| crystal | system | method | remark | lower limit of log10 of the uptake-rate ratio Cu(111)/SiOCH at 150 °C | log10(uptake rate on Cu(111) / uptake rate on SiOCH) at 150 °C, upper limit |
|---|---|---|---|---|---|
| pristine Cu(111) against a methylated amorphous SiO2 model of SiOCH bearing 2.8 Si-CH3 and 1.4 OH groups per nm² | initial uptake of bis(ethylcyclopentadienyl)ruthenium after the inhibitor methanethiol (100 Pa; a full layer wherever it stays), precursor gas at 10 Pa | transition-state theory on r²SCAN+rVV10 (no better than guessing on published processes) | this method missed its lab check on sticking probabilities; first steps on ideal surfaces, not a film's selectivity; one patch of a glass that a learned potential made; the limits are for a further step that takes 1 s or no time; the slab may have a lower form; this approach missed its lab check on selectivity | -2.5 | 1.4 |